{"compound": "β-Al1.25In0.5Ga0.25O3–β-(AlxGa1−x)2O3 (x = 0.25) heterointerface (substrate: β-Ga2O3(010))", "method": "a dielectric-dependent hybrid with spin–orbit coupling", "CBO (second layer relative to the first layer) [eV]": 0.0629, "computed Eg(first layer) [eV]": 5.59, "computed Eg(second layer) [eV]": 5.44}
{"compound": "Si1−xGex (x = 0.90625)–HgxMg1−xS (x = 0.125) heterointerface (substrate: GaAs(110))", "method": "HSE06 with spin–orbit coupling", "remark": "this method failed a lab check: barrier for electrons", "CBO (second layer relative to the first layer) [eV]": 0.0429}
{"compound": "InxGa1−xP (x = 0.625)–AlAs heterointerface (substrate: AlAs(001))", "method": "HSE06 with spin–orbit coupling", "CBO (second layer relative to the first layer) [eV]": 0.138, "VBO (first layer relative to the second layer) [eV]": 0.114, "computed Eg(first layer) [eV]": 1.74, "computed Eg(second layer) [eV]": 1.99}
{"compound": "ZnxMg1−xS (x = 0.1875)–InxAl1−xP (x = 0.5) heterointerface (substrate: Ge(110))", "method": "HSE06 with spin–orbit coupling", "remark": "this method failed a lab check: barrier for electrons", "CBO (second layer relative to the first layer) [eV]": -0.245}
{"compound": "Si1−xGex (x = 0.5625)–Si1−xSnx (x = 0.125) heterointerface (substrate: Si(110))", "method": "HSE06 with spin–orbit coupling", "CBO (second layer relative to the first layer) [eV]": -0.345, "VBO (first layer relative to the second layer) [eV]": 0.0750, "computed Eg(first layer) [eV]": 0.640, "computed Eg(second layer) [eV]": 0.370}
{"compound": "Al0.625Ga0.375As0.25Sb0.75/AlAs0.625Sb0.375 on InP(110)", "method": "HSE06 with spin–orbit coupling", "CBO (second layer relative to the first layer) [eV]": -0.00379, "VBO (first layer relative to the second layer) [eV]": 0.550, "computed Eg(first layer) [eV]": 1.02, "computed Eg(second layer) [eV]": 1.57}
{"compound": "In0.5625Ga0.4375P/AlP0.375Sb0.625 on InP(001)", "method": "HSE06 with spin–orbit coupling", "CBO (second layer relative to the first layer) [eV]": 0.306, "VBO (first layer relative to the second layer) [eV]": -0.283, "computed Eg(first layer) [eV]": 1.36, "computed Eg(second layer) [eV]": 1.38}
{"compound": "Al0.75Ga0.25As0.1875P0.5625Sb0.25/Ge on Cd0.625Mg0.375S(110)", "method": "HSE06 with spin–orbit coupling", "remark": "this method failed a lab check: barrier for electrons", "CBO (second layer relative to the first layer) [eV]": -0.359}